Simulation summary

[PBEsol] CoIrNi2CuAl5 [No. 6]: total magnetic moment per atom = 0.02 μ_B/atom
[r²SCAN] NaMn3Fe4O12 [No. 204]: total magnetic moment per atom = 1.50 μ_B/atom
[WC] Ni [Fm-3m]: total magnetic moment per atom = 0.58 μ_B/atom [measured: saturation moment per atom 0.606 μB (at absolute zero)]
[r²SCAN] Hf3ReS4Se4 [P3m1], at 4 GPa: total magnetic moment per atom = 0.00 μ_B/atom
[LDA] HfVN2 [No. 123], uniaxial strain ∥ [100]: -3.6% (remark: not the ground state): total magnetic moment per atom = 0.00 μ_B/atom
[r²SCAN] MnFe2Ni3 [No. 12], ε_biax = -1.5% in the (100) plane: total magnetic moment per atom = 1.82 μ_B/atom
[PBE] Li2MnV3O8 [R3m]: total magnetic moment per atom = 0.57 μ_B/atom
[AM05] MgCr2Te4 [No. 227], under 5 GPa pressure: total magnetic moment per atom = 0.86 μ_B/atom